| compound | symmetry | functional | result |
|---|---|---|---|
| LiZn2ReN4 (lithium zinc rhenium nitride) | Pmn2_1 | DFT-PBE | ΔEf -0.24 eV atom⁻¹ |
| LiBaFeSe3 (lithium barium iron selenide) | P-1 | the learned potential PET-OMATPES, at its own relaxed structure and not DFT's | MLIP-relaxed volume 26.58 Å^3/atom; formation energy ΔEf with structures relaxed and evaluated by a machine-learned interatomic potential -1.295 eV atom⁻¹; energy relative to competing phases from a machine-learning potential at its own optimized geometries -6 meV per atom |